When the reaction O-ZrCl3* + NH3 → O-ZrCl2(NH2)* + HCl (co-reactant's ligand exchange; following O-H* + ZrCl4 → O-ZrCl3* + HCl; the grafted Zr is bonded to one O and one OH of the surface) on hydroxylated α-cristobalite SiO2(101) with 4.9 single silanols per nm² (1.63 nm² supercell) is calculated with transition-state theory on rev-vdW-DF2//r2SCAN+rVV10 (remark: r2SCAN+rVV10 missed its lab check on barriers; the products lie above the transition state), the decadic logarithm of the rate per available site in 1/s, from the gas phase over the barrier, at 1 Torr and 200 °C is -3.3, the decadic logarithm of the rate per available site in 1/s, from the gas phase over the barrier, at 1 Torr and 300 °C is -2.3, the decadic logarithm of the rate per available site in 1/s, from the gas phase over the barrier, at 1 Torr and 400 °C is -1.5, the log10 of the surface reaction rate constant in s⁻¹, starting from the adsorbed state, at 100 °C is -7.8, the log10 of the surface reaction rate constant in s⁻¹, starting from the adsorbed state, at 200 °C is -3.3 and the log10 of the surface reaction rate constant in s⁻¹, starting from the adsorbed state, at 300 °C is -0.4.
We ran HISS on a dangling bond on a Si atom with two Si-Ge bonds and one Si-Si bond near the interface of a HfO2/SiO2 gate stack on Si0.75Ge0.25(001) pseudomorphically strained to Si (0.6 Å into the Si0.75Ge0.25 from interface 4, the lower (001) face of Si0.75Ge0.25 against SiO2, total charge 0, reaction: Si• + H2 → Si-H + H) (remark: one path at one site in one model; the released atom ends up bonded, not free; an end point may not be fully relaxed; the same calculation in HSE06 missed its lab check) and found that its E_IS relative to neutral DB + H2(g) is 0.29 eV and its reaction energy from isolated reactants to isolated products is 1.13 eV.
We ran HSE06 on H at an interstitial site in amorphous In-Ga-Zn oxide (In:Ga:Zn = 10:1:1 at. ratio) (mean over 10 sites with 3 In around the hydroxyl's O) (remark: a learned potential made the glass; not checked against measurements) and found that its lowest single-hop barrier for proton transfer to another O, charge +1 is 0.72 eV.
When Ta(NMe2)5 adsorbed on bare W(110) (coverage 0.88 per nm², reacted: split into TaC8H24N4 (on W) and C2H6N (on W), 1 Ta-N bond opened) is calculated with vdW-DF2 (remark: the same calculation in r2SCAN+rVV10 missed its lab check; other products may be lower), the reactive adsorption energy relative to the gas-phase molecule (negative = exothermic) is -0.93 eV.
We ran ωB97M-V with measured sublimation enthalpies and rev-vdW-DF2's formation energy of the solid on the reaction 2 Ni(PF3)4(g) + SiHCl3(g) + H2(g) → Ni2Si(s) + 8 PF3(g) + 3 HCl(g) (remark: this method missed its lab check) and found that its reaction enthalpy ΔH at T = 298 K is 2.68 eV.
We ran r2SCAN ΔSCF on r2SCAN+rVV10 geometries on a surface Al atom (bonded to 4 O, and to Cl of the adsorbate; 1.5 Å below the adsorbate-free surface's top heavy atom) beside reacted HCl (split into Cl (on Al) and H (on O)) on amorphous Al2O3 with a surface OH density of 7.2 nm⁻² (adsorbed at an areal density of 0.90/nm²) (remark: its lab check passed, but had no case like this; one small patch, and a learned potential made the glass; the surface is metastable, as it has a lower form; other products may be lower) and found that its Al 2p3/2 CLS relative to the substrate component is 0.74 eV, its initial-state contribution to the Al 2p3/2 core-level shift relative to the substrate peak is 0.57 eV and its ΔBE_final(Al 2p3/2) vs. substrate peak is 0.17 eV.
We ran r2SCAN+rVV10 on Pt cluster with 3 atoms on Pt(111) (lowest total energy among the structures sampled, no cluster-surface reaction) (remark: this method missed its lab check; the program warned about an electronic state) and found that its average adatom–adatom binding energy per atom of the cluster, isolated-adatom reference (positive = attractive) is 0.35 eV, its energy required to detach a single atom from the cluster onto the bare surface as an isolated adatom is 0.74 eV, its energy per atom above the bulk-metal reference is 0.91 eV and its cluster binding energy per atom with respect to atoms in vacuum (> 0 if bound) is 5.19 eV.
When the reaction O-H* + Si2Cl6 → O-Si(SiCl3)Cl2* + HCl (first ligand exchange; SiCl3 = trichlorosilyl) on hydroxylated m-HfO2(001) (7.6 bridging OH nm⁻²) (1.06 nm² supercell) is calculated with ωB97M-V//r2SCAN+rVV10 (remark: not checked against measurements; other bonds change too), the net reaction energy including product desorption, from separated reactants to separated products is -1.89 eV, the reaction energy from separated reactants to adsorbed products, before desorption is -2.06 eV and the desorption energy of the gaseous product is 0.17 eV.
When half-Heusler MgCuBi (r2SCAN-optimized geometry) is calculated with r²SCAN, the ρλ at constant λ is 35.3 ×10⁻¹⁶ Ω m².
We ran RPBE//rev-vdW-DF2 on *CH3C(CH2)OH → *CH3C(CH)OH + *H on RuAl(100) (Al-terminated) (remark: not checked against measurements) and found that its reaction energy with each species adsorbed separately is 0.17 eV.
We ran LDA on rock-salt MgO with 1 Be for Mg in 16 formula units ((111) film clamped to the lattice of NbN, space group Cm, pseudocubic axes a ≤ b ≤ c) (remark: not checked against measurements; includes local shifts around the defects) and found that its mean Mg polar displacement ⟨u_a⟩ is 0.018 angstrom, its average polar displacement of Mg along b is 0.023 angstrom, its mean Mg polar displacement ⟨u_c⟩ is 0.023 angstrom and its P_ion (formal charges) is 13.9 μC/cm2.
We ran harmonic transition-state theory on r2SCAN+rVV10//rev-vdW-DF2 on ethylcyclopentadiene dehydrogenation (EtCpH* → EtCp* + H*) on Mo(110) (EtCpH: 1-ethylcyclopentadiene) (remark: the same calculation in rev-vdW-DF2 missed its lab check on barriers) and found that its log10 of the rate constant of the forward reaction in s⁻¹ at 200 °C is 11.3, its log10 of the rate constant of the forward reaction in s⁻¹ at 300 °C is 11.6, its log10 of the rate constant of the forward reaction in s⁻¹ at 400 °C is 11.9, its log10 of the backward rate constant in site⁻¹ s⁻¹ at 300 °C and unit coverages is 3.5 and its base-10 logarithm of the reactive sticking coefficient at 300 °C is 0.0.